Calculations on β-AgI (P63mc) with r2SCAN yield a total magnetic moment per atom of 0.00 μB/atom. With r2SCAN, we obtain for ZrH3 (R-3c, #167) a calculated E_g of 0.00 eV. Calculations on BiGaTeO6 (P-31c) with PBE yield a total magnetic moment per atom of 0.00 μB/atom. Calculations on Cs3CuO3 (Cmcm, #63) with r2SCAN yield a maximum local moment m_max of 0.76 Bohr magnetons, a magnetic polarization J of 0.00 T and an energy of the lowest non-ferromagnetic order relative to the ferromagnetic state of -1 meV per magnetic atom. Calculations on RbAlH2 (Pnma, #62) with HSE06 yield a calculated direct band gap of 1.63 eV. Calculations on ScCrFeB6 (Imm2, #44) with PBE yield a cell volume per atom of 8.6 A^3/atom. Calculations on CoSnO3 (R-3, #148) (compare: mixture) with PBEsol against the same mixture yield an energy above the competing phase assemblage at the GGA-PBEsol level of 213 meV/atom. With r2SCAN, we obtain for MgV2O6 (I4/mmm, #139) a ΔE_f of -2.62 eV atom⁻¹. Measurements on MgV2O6 (C2/m) find a formation enthalpy of -526.19 kcal/mol (298 K). Calculations on (SCl3)(BF4) (P-1, #2) with r2SCAN+D4 yield a total magnetic moment per atom of 0.00 μB/atom. With HSE06, we obtain for TiP2Se3S3 (P1) a calculated E_g of 1.99 eV. With r2SCAN, we obtain for Fe2(OH)3Cl (R-3m) a total magnetic moment per atom of 0.00 μB/atom. Calculations on Ca2MnTaO6 (P2_1/c, #14) with PBE yield a maximum local moment m_max of 3.13 Bohr magnetons, a magnetic polarization J of 0.00 T, a Fermi-level spin polarization magnitude of 0.0 % and an energy of the lowest non-ferromagnetic order relative to the ferromagnetic state of -7 meV per magnetic atom.